First-principles data

## amorphous SiC:H dielectric whose H atomic fraction is 42% (represented by Si40C44H60), reaction Si-H + NH3 → Si-NH2 + H2 of one molecule with one Si-H bond, at one 1.49 Å bond picked as typical, with the attacked Si bonded to 1 H, 2 C and 1 Si, and the leaving H to 1 Si, in the product
r²SCAN+rVV10 results
remark: the glass is a bond-switching model
distance between the attacked Si and the N of the molecule: 1.72 Å

## wurtzite GaN with Sr on 25% of the cation sites and Zr on 25% of the cation sites, stress-free, one quasi-random Ga24Sr12Zr12N48 cell
DFT-PBEsol results
remark: not checked against measurements
lattice parameter a: 3.497 Å
c-axis lattice parameter: 5.376 Å

## amorphous Al2O3 with 7.2 OH per nm², reaction O-H* + Ru(tmm)(CO)3 → O-Ru(CO)3(tmm·H)* (Ru(tmm)(CO)3 = tricarbonyl(trimethylenemethane)ruthenium) at a full inhibitor layer of acetylacetone (enol) (bound by Hacac + OH* → C5H7O2* + H2O; 3.6 per nm²), 1.11 nm² cell
rev-vdW-DF2//r²SCAN+rVV10 results
remark: not checked against measurements; a surface atom is drawn up, over an unknown barrier; one patch of a glass that a learned potential made; the slab has a lower form
reaction energy from the separated reactants to the adsorbed products: 1.67 eV

## CaPtSi (P21/c), relaxed using the r2SCAN functional, b the shortest axis and c the longest
hybrid DFT (HSE06) results
ratio λ/⟨σ⟩ of mean free path to direction-averaged conductivity (constant λ): 39.9 ×10⁻¹⁶ Ω m²

## OH-terminated α-cristobalite SiO2(101) bearing 4.9 single Si–OH groups per square nanometer, O atom (in a molecule with no bond to the surface; bonded to C and Si; accepting an H bond from O; one of 3 alike) of intact adsorbed SiPh(OMe)3, adsorbed at a surface density of 0.61 × 10¹⁴ per cm²
r²SCAN+rVV10 results
d_O-C: 1.44 Å
d_O-Si: 1.64 Å
H-bond distance as acceptor, measured to the H on the donor O: 1.78 Å
vertical distance above the highest heavy atom of the adsorbate-free surface: 1.4 Å

## amorphous Si3N4 with 4.3×10¹⁴ cm⁻² NH2 and 4.3×10¹⁴ cm⁻² NH, reaction N-H* + MoCl5 → N-MoCl4* + HCl at a full inhibitor layer of 1,2-ethanedithiol (bound by ethanedithiol + NH2* → C2H5S2* + NH3; 3.4 per nm²), 1.16 nm² supercell, gas pressure 10 Pa
transition-state theory on rev-vdW-DF2//r²SCAN+rVV10 results
remark: not checked against measurements; its edge-sharing tetrahedra may be unusually reactive; one patch of a glass that a learned potential made; the reference layer relaxed to a lower form; the slab has a lower form; with estimated vibrations
log10 k_fwd (k_fwd in s⁻¹, adsorbed reactant) at 400 °C: -5.0

## clean (110)-oriented RuAl surface, F atom (bonded to Mo, and to Al of the surface; F-Mo 2.26 Å, F-surface Al 1.81 Å; one of 2 alike) of intact adsorbed MoF6, adsorbed at a surface density of 1.00 × 10¹⁴ per cm²
PBEsol ΔSCF on r²SCAN+rVV10 geometries results
remark: its lab check passed, but had no case like this; partly dissociated, with a bond stretched by over 18%; at best metastable, as a reacted form is lower
F 1s core-electron binding energy (CEBE) from EF on a scale anchored to one measured line: 684.27 eV

## interstitial hydrogen in amorphous indium gallium zinc oxide (In:Ga:Zn = 2:2:1), 168-atom model no. 6, EF = E_CBM, chemical potential from ½H2
HISS results
remark: a learned potential made the glass; the activation energy is too high, to judge by measurements; corrected for the glass's own relaxation
E_f + Em (lowest formation energy, long-range migration barrier), q = +1: 0.51 eV

## amorphous HfO2 with 6.7×10¹⁴ OH/cm², reaction HfCl4 → HfCl3* + Cl* at a full inhibitor layer of iodoethane (bound by EtI → C2H5* + I*; 1.7 per nm²), 1.19 nm² supercell, gas pressure 10 Pa
transition-state theory on r²SCAN+rVV10 results
remark: not checked against measurements; one patch of a glass that a learned potential made; the product can fall back, so it assumes a further step that takes 1 s; with estimated vibrations
log10(net TOF / s⁻¹) at 150 °C, without competing reactions: -6.8
log10(net TOF / s⁻¹) at 250 °C, without competing reactions: -5.4
log10(net TOF / s⁻¹) at 350 °C, without competing reactions: -4.8

## vacant O site in low-density amorphous InGaZnO4 (mass density 4.75 g/cm³), 168-atom model no. 8, EF = E_CBM, chemical potential from ½O2
DFT (r2SCAN) results
remark: a learned potential made the glass; not checked against measurements; corrected for the glass's own relaxation
lowest defect formation energy over all sites, charge state +2: 2.40 eV

## CO2 adsorbed on Mo(110) already carrying 10.7 CO adsorbates per square nanometre, surface cell area 1.12 nm²
RPBE//rev-vdW-DF2 results
remark: the same calculation in rev-vdW-DF2 missed its lab check on clean surfaces; it binds differently on the clean surface
weakening of adsorption relative to the clean surface (positive if weaker): 0.63 eV

## CH3CH2CH2* → CH3CH2CH* + H* on the Si-terminated (10-11) surface of hexagonal MoSi2
rev-vdW-DF2 results
d(C–H) at the transition state for the bond being cleaved: 1.67 Å
magnitude of the imaginary frequency at the transition state in the rigid-slab approximation: 906 cm^-1
net Bader charge of the adsorbate at the transition state: -1.00 e
ZPE correction to the forward barrier: -0.16 eV